Simulation summary

hybrid DFT (HSE06) run on ZrGeSiN4 (#24), neutral interstitial Li atom (Li_i), supercell of 28 atoms finished: computed widest gap in the density of states around EF = 3.463 eV, computed ε(lowest unoccupied) − ε(highest occupied) = 0.000 eV
rVV10 run on Mo3WS2Te6 (#6), Bi atom occupying a Mo lattice site (BiMo) (site 3 of 3), on 1 of 6 sublattice sites finished: substitutional energy = 2.06 eV
DFT (r2SCAN) run on Cr2Ti3N5 (001) (#71), 14.6 Å thick film finished: magnetic moment = 0.50 μB/atom
DFT (LDA) run on Ga6Sr (#123) finished: DOS within ~0.4 eV of EF = 0.302 states/eV per atom
DFT (r2SCAN) run on LiNbFeSn (F-43m), (110) surface, 4.3 Å film finished: WF = 3.50 eV
DFT-PBEsol run on HfInCuSe4 (#74), Zn atom occupying a Cu lattice site (ZnCu), on 1 of 4 sublattice sites finished: substitutional energy = -0.49 eV
r2SCAN+rVV10 run on RuCuZn2 (C2/m), neutral Zn-on-Cu antisite, 36-atom cell finished: DOS within ~0.4 eV of EF = 0.530 states/eV per atom
DFT-PBEsol run on Cr3KS5 (#12) (remark: not the ground state) finished: largest single-site spin moment (m_max) = 2.783 μB
hybrid DFT (HSE06) run on Zn3Cd2Be2S7 (#8), neutral vacancy on the S sublattice (VS) (next to 1 Be, 1 Cd and 2 Zn), supercell of 42 atoms finished: computed widest gap in the density of states around EF = 2.952 eV, computed ε(lowest unoccupied) − ε(highest occupied) = 2.952 eV
rVV10 run on NbMo2VSe8 (#187), Cl atom occupying a Se lattice site (Cl_Se) (site 4 of 4), on 1 of 24 sublattice sites (remark: doubtful) finished: DOS within ~0.4 eV of EF = 0.326 states/eV per atom, spin polarisation near the Fermi level = -13.84 %, net spin magnetization integrated over the cell = 2.775 μB
r2SCAN+rVV10 run on Zn2CaRb2Se4 (010) (#12), 4.1 Å thick film finished: valence band maximum below the vacuum level = 4.59 eV
DFT-PBEsol run on Tl3FrI4 (#65), Pb atom occupying a Tl lattice site (PbTl) (site 1 of 2), on 1 of 12 sublattice sites finished: substitutional energy = 1.33 eV